overlayer of Al2O3 on (001)-oriented InAs terminated by indium atoms, O atom (bonded to 1 Al at 1.80 Å and 2 In at 2.05 to 2.13 Å; 0.2 Å into the InAs from the interface) in a stack | PBEsol ΔSCF on HSE06 geometries (remark: atoms' shifts narrowly missed their lab check; one small model of the interface; includes this model's interface dipole) | O 1s binding energy shift relative to the average inside the amorphous Al2O3 -1.24 eV | initial-state O 1s CLS (vs. a-Al2O3 interior average) 0.06 eV | core-hole screening contribution to the O 1s shift with respect to the average line in the interior of the amorphous Al2O3 -1.30 eV
ZrO2 (polar orthorhombic, No. 29) doped with Si and Ce on 6.25% and 6.25% of the cation sites respectively, stress-free, one quasi-random Zr28Si2Ce2O64 cell | r2SCAN+rVV10 | mean static k value at fixed strain 27.9 | clamped static relative permittivity along a (long axis) 22.8 | κ along b (static, fixed strain) 28.7 | clamped static relative permittivity along the polar axis c 32.3
oxygen vacancy in amorphous In–Ga–Zn–O (In:Ga:Zn = 3:1:2), 168-atom sample no. 3 | HSE06 + transition-state theory with r2SCAN prefactors (remark: a learned potential made the glass; not checked against measurements; corrected for the glass's own relaxation) | trap-limited defect diffusivity at 100 °C as log10(D in cm²/s), E_F at the CBM, trapping in charge state 0 -20.4 | trap-limited defect diffusivity at 200 °C as log10(D in cm²/s), E_F at the CBM, trapping in charge state 0 -16.3 | trap-limited defect diffusivity at 400 °C as log10(D in cm²/s), E_F at the CBM, trapping in charge state 0 -11.8
clean (111) surface of copper, (cyclopentadienyl)tris(dimethylamido)hafnium adsorbed on a full inhibitor layer of acetic acid (bound by AcOH → C2H3O2* + ½ H2; 6.7 per nm²), less one molecule per cell,, 1.48 nm² cell | transition-state theory on optB88-vdW//r2SCAN+rVV10 (remark: not checked against measurements; with estimated vibrations) | molecular desorption activation energy from the local Arrhenius slope at 250 °C 0.75 eV | lg(k_des/s⁻¹), molecular desorption, T = 150 °C 10.1 | lg(k_des/s⁻¹), molecular desorption, T = 250 °C 11.9 | lg(k_des/s⁻¹), molecular desorption, T = 350 °C 13.0